Simulation summary

VTiCN [No. 166] by r²SCAN => electronic DOS in a window of about ±0.2 eV centered on the Fermi energy 0.445 states/eV per atom
In₂HfZn₃ [No. 123] by HSE06 => volume per atom 19.6 Å3/atom